First-principles data

Calculations on Y<sub>2</sub>Sc<sub>3</sub>N<sub>5</sub> (I4/mmm, No. 139) with PBEsol yield a unit-cell parameter a of 3.294 angstrom and a unit-cell edge length c of 23.09 angstrom.
Calculations on ordered In<sub>0.25</sub>Ga<sub>0.75</sub>As<sub>0.75</sub>Sb<sub>0.25</sub> (Cm, No. 8) with PBEsol yield a unit-cell parameter a of 13.78 angstrom, a lattice parameter b of 4.161 angstrom, a unit-cell edge length c of 7.211 angstrom and a conventional unit cell angle β of 99.82 degrees.
With PBE, we obtain for IrNiSi<sub>2</sub> (Pmc2<sub>1</sub>, No. 26) a unit-cell parameter a of 3.299 angstrom, a lattice parameter b of 5.979 angstrom, a unit-cell edge length c of 5.432 angstrom, a ρ of 9.517 g/cm³, an average nearest-neighbor distance of 2.345 angstrom and a smallest interatomic separation of 2.320 angstrom.
Calculations on ordered In<sub>0.5</sub>Ga<sub>0.5</sub>P<sub>0.5</sub>As<sub>0.5</sub> (P3m1, No. 156) with PBEsol yield a unit-cell parameter a of 4.068 angstrom, a unit-cell edge length c of 6.703 angstrom, a ρ of 5.020 g/cm³, an average nearest-neighbor distance of 2.430 angstrom and a smallest interatomic separation of 2.361 angstrom.